Crystal  Symmetry  Method  Remark  Result
LuNb2Al4  I4/mmm  HSE06  -  density of electronic states g(E) within roughly 0.2 eV on either side of the Fermi level 0.300 states/eV per atom; isotropic shear modulus μ (Hill approximation) 87.74 GPa; E_Hill 213.1 GPa; C11 216.0 GPa; C12 95.16 GPa; C13 61.18 GPa
In2PdMg5  I4/mmm  SCAN  doubtful  density of electronic states g(E) within roughly 0.2 eV on either side of the Fermi level 0.311 states/eV per atom